First-principles data

According to SevenNet-l3i5 (machine-learned potential), the (10-11) surface of Ni3Ge2 (R-3m) (8.3 Å film) has a surface energy of 1.09 J m⁻².
According to vdW-DF3-opt2, a monoclinic Ge2 Ni2 Pd1(010) slab (Pm) (12.9 Å film) (remark: doubtful: it includes the strain energy of another functional's geometry) has a surface energy of 1.58 J m⁻².
At the HISS level, the (10-10) surface of HfPdSi (P-62m) (18.9 Å film) (remark: doubtful: it includes the strain energy of another functional's geometry) shows a surface energy of 2.11 J m⁻².
According to HSE06, a tetragonal Ru1 Zn4(110) slab (I4/m) (13.2 Å film) (remark: doubtful: it includes the strain energy of another functional's geometry) has a surface energy of 0.96 J m⁻².
According to SG4, the (101) surface of Zr4CoPd (P4/mcc) (4.1 Å film) (remark: doubtful: it includes the strain energy of another functional's geometry) has a surface energy of 1.93 J m⁻².
At the PBEsol level, a tetragonal Rh1 V1(110) slab (P4/mmm) (21.0 Å film) shows a surface energy of 2.89 J m⁻².
At the LDA level, a tetragonal Co1 Sb2 Y1(100) slab (P4/nmm) (8.5 Å film) (remark: doubtful: it includes the strain energy of another functional's geometry) shows a surface energy of 1.14 J m⁻².
According to MACE-MPA-0 (machine-learned potential), a rhombohedral Ag1 Au2 Nb1(11-20) slab (R3m) (5.8 Å film) has a surface energy of 1.12 J m⁻².
According to PBEsol, an orthorhombic Cu6 Ni1 Pt5(001) slab (Immm) (11.4 Å film) has a surface energy of 2.05 J m⁻².
According to LDA, an orthorhombic Ag2 Cu7(110) slab (Immm) (8.4 Å film) (remark: doubtful: it includes the strain energy of another functional's geometry) has a surface energy of 1.55 J m⁻².
According to r2SCAN, the (010) surface of Li2NiO3 (C2/m) (12.6 Å film) (remark: doubtful: it includes the strain energy of another functional's geometry) has a surface energy of 2.49 J m⁻².
According to PBEsol, a hexagonal B1 Fe1 Ta1(10-10) slab (P-62m) (15.3 Å film) has a surface energy of 4.07 J m⁻².
At the PET-MAD-S 1.6 (machine-learned potential) level, a tetragonal Na4 Se4 Sn1(001) slab (P-421c) (14.5 Å film) shows a surface energy of 0.35 J m⁻².
At the mBEEF level, the (10-10) surface of NiAs-type BaO (P63/mmc) (13.0 Å film) (remark: doubtful: it includes the strain energy of another functional's geometry) shows a surface energy of 0.60 J m⁻².
According to r2SCAN+SOC, the (100) surface of AgBiSTe (P4/nmm) (11.7 Å film) (remark: doubtful: it includes the strain energy of another functional's geometry) has a surface energy of 0.16 J m⁻².
According to PBEsol, a monoclinic Fe3 Mn2(100) slab (C2/m) (5.7 Å film) has a surface energy of 3.36 J m⁻².